Calculations on cubic Zn<sub>2</sub>P in Fm-3m with PBEsol yield a formation energy of 0.1 eV/atom.
With LDA, we obtain for Mg2ZrO4 in Imma a formation energy of -3.4 eV/atom.